Computed values

Formula, Symmetry, Theory, Shear modulus [GPa], Young's modulus [GPa]
A15 V₃Sn, -, PBE, 15, 44
trigonal ZrVW, P3m1, PBE, 39, 109
orthorhombic GdCoB₂, Pnma, r2SCAN, 104, 253
inverse perovskite Sc₃AlC, -, r2SCAN, 90.4, 211